Simulation summary

When Ba$_{3}$CuIn in No. 12 is calculated with DFT (PBEsol), the ΔE$_{f}$ is -0.14 eV/atom.
We ran r2SCAN+SOC on Ca$_{3}$Pd$_{4}$Bi$_{2}$ in No. 12 and found that its ΔE$_{f}$ is -0.68 eV/atom.